DFT results

Formula, Space group, Functional, Result
Ga2SiS, I-42d, "HSE06 with spin-orbit coupling where it matters, at 300 K", valence-band DOS effective mass m_d* from HSE06 2.42 m₀
ordered CdTe0.75Se0.25, P-43m, DD-r2SCANH with spin-orbit coupling, theoretical electronic band gap 1.5 eV